Computed values

We ran PBE on PtHg4 in Im-3m and found that its density of states within about 0.2 eV of the Fermi level is 0.200 states/eV per atom.
When AgAuIn2Pd2 in P3m1, #156 ((11-20) biaxial strain, ε = +1.6%) is calculated with PBEsol, the density of states within about 0.2 eV of the Fermi level is 0.386 states/eV per atom, the energy relative to the unstrained cell is 4.470 meV/atom and the mean in-plane stress, positive in tension is 2.536 GPa.